DFT-PBEsol predicts that B diffusion along the Σ3(111)[1-10] symmetric tilt GB in fcc Rh (remark: the same calculation in r2SCAN missed its lab check) has a migration activation energy Em of the B interstitial along [1-10] of 1.81 eV and a migration activation energy Em of the B interstitial along [11-2] of 1.81 eV.